Calculated properties

compound, space group, method, result
Ba2Sr2Fe4O11, Cmmm, r2SCAN+U, elastic constant (C11) 233 GPa; elastic constant (C12) 82.7 GPa; elastic constant (C13) 107 GPa; elastic constant (C22) 222 GPa; elastic constant (C23) 83.1 GPa; elastic constant (C33) 245 GPa
GeIr2Se5, P2/m, r2SCAN+rVV10, elastic constant (C44) 15.4 GPa; elastic constant (C55) 24.3 GPa; elastic constant (C66) 52.5 GPa; elastic constant (C15) 1.2 GPa; elastic constant (C25) 7.0 GPa; elastic constant (C35) -0.2 GPa
C7H8O9PbS, "P-1, triclinic", r2SCAN+rVV10, elastic constant (C24) -0.9 GPa; elastic constant (C25) -2.4 GPa; elastic constant (C26) -33.3 GPa; elastic constant (C34) -1.2 GPa; elastic constant (C35) -4.4 GPa; elastic constant (C36) -0.4 GPa
LaIrAl3, I4mm, r2SCAN meta-GGA, elastic constant (C11) 147 GPa; elastic constant (C12) 51.0 GPa; elastic constant (C13) 78.5 GPa; elastic constant (C33) 167 GPa; elastic constant (C44) 38.8 GPa; elastic constant (C66) 34.8 GPa
TaMoSe2S2, P-6m2, r2SCAN+rVV10, elastic constant (C11) 195 GPa; elastic constant (C12) 55.9 GPa; elastic constant (C13) 9.8 GPa; elastic constant (C33) 51.1 GPa; elastic constant (C44) 11.4 GPa
La2Co2O5, Pnma, r2SCAN+U, elastic constant (C11) 128 GPa; elastic constant (C12) 86.8 GPa; elastic constant (C13) 97.8 GPa; elastic constant (C22) 189 GPa; elastic constant (C23) 123 GPa; elastic constant (C33) 174 GPa
Ir3PdSn4, "P2/m, monoclinic", r2SCAN meta-GGA, elastic constant (C11) 285 GPa; elastic constant (C12) 112 GPa; elastic constant (C13) 114 GPa; elastic constant (C22) 195 GPa; elastic constant (C23) 139 GPa; elastic constant (C33) 192 GPa
Sr2Ge3O8, "P2_1/c, monoclinic", r2SCAN meta-GGA, elastic constant (C44) 38.3 GPa; elastic constant (C55) 33.3 GPa; elastic constant (C66) 25.5 GPa; elastic constant (C15) 6.5 GPa; elastic constant (C25) -11.1 GPa; elastic constant (C35) -6.2 GPa